Formula & Case & Theory & Remark & out-of-plane strain ε_33 at the film's midplane (reference: bulk at the same in-plane lattice) [%] & avg. out-of-plane polar cation–anion offset (bulk) [Å] \\
\hline
a shorted capacitor of tetragonal (P4mm) BaTiO3 (001) on SrO-ended SrRuO3(001) and under Au(001) & 17 cation planes thick, ending in TiO2, cubic perovskite SrRuO3 and fcc Au strained to fit the film, abrupt single-domain model, polarized away from the top interface, reached by spontaneous reversal from the opposite polarity & r2SCAN+rVV10 & not checked against measurements & -0.2 & 0.14 \\
MFM capacitor of tetragonal (P4mm) PbZr0.5Ti0.5O3 (001) with its Co-terminated CoAl(001) top and bottom electrodes shorted & 17 cation planes thick, ending in (Zr,Ti)O2, ordered alloy, CsCl-type CoAl strained to fit the film, abrupt single-domain model & r2SCAN+rVV10 & not checked against measurements & -0.7 & 0.42 \\